Calculated properties

Compound  Functional  Remark  Work of separation [J/m²]
P63/mmc Er(10-11) on I-42d CdSiAs2(110)  r2SCAN+rVV10  this method failed a lab check: work of separation  2.90